Simulation summary

## Li₂CoOF₃ in P4₁, #76
r2SCAN+U results
net magnetic moment: 0.00 μB per atom

## Y₆ZnSi₂ in Immm, #71
r2SCAN results
net magnetic moment: 0.00 μB per atom

## K2BaPu2O7 in I4/mmm
r2SCAN results
net magnetic moment: 0.00 μB per atom

## PaCo₂SiC in Cmcm, #63
r2SCAN results
net magnetic moment: 0.00 μB per atom

## C20H28MnNa2O26 in C2/m
r2SCAN+U+rVV10 results
net magnetic moment: 0.06 μB per atom

## gamma-NiB₄O₇
r2SCAN+U results
net magnetic moment: 0.00 μB per atom

## CaY₃Ru in P2₁/m, #11
r2SCAN results
net magnetic moment: 0.06 μB per atom

## Cs3Ba2UTe6 in C2/m
r2SCAN+rVV10 results
net magnetic moment: 0.00 μB per atom